DFT results

Compound, System, Method, Effective coordination number of Ba, Mean bond length of Ba [Å], Effective coordination number of Zr, Mean bond length of Zr [Å], Effective coordination number of O, Mean bond length of O [Å]
antipolar Pbca-ZrO₂ with 3.12% of the host cations replaced by barium and 1.56% of the oxygen sites left vacant to compensate, "on a (001) polar-phase template at +3% epitaxial strain, in its own energetically favored orientation, one Zr₃₁BaO₆₃ quasirandom configuration", r²SCAN+rVV10, 7.3, 2.665, 6.6, 2.162, 3.3, 2.160